Simulation summary

compound, symmetry, case, functional, result
Al7 Au1 La2, P4mm, -, r2SCAN meta-GGA, phonon-induced electrical resistivity parallel to the basal plane at 300 K 34.42 micro-ohm cm; phonon-limited resistivity along the c axis at 300 K 62.38 micro-ohm cm; electron-phonon coupling constant λ 0.236; electronic mean free path at T = 300 K 10.48 nm
In3GaN2As2, P3m1, -, HSE06 hybrid DFT, density of states N(E) averaged over approximately EF ± 0.2 eV 0.078 states/eV per atom
La3PAs2, Immm, -, PET-OMAD-S (machine-learned potential), ΔHf -1.40 eV per atom
Sr2Sn4Te5S, C2/m, -, DFT (PBEsol), average volume per atom 31.6 Å³/atom
Mg2 P4 Pb1 Si1, I4̄, -, rVV10, conduction-band effective mass 0.36 m0
Al1 As1 In1 P1, R3m, under 1 GPa pressure, LDA (VWN), calculated Eg 1.08 eV
La2Y3LiS8, P1, -, DD-r²SCANH, calculated Eg 3.15 eV
Y3PdAl3Si2, P-62m, -, DFT-LDA, average volume per atom 18.5 Å³/atom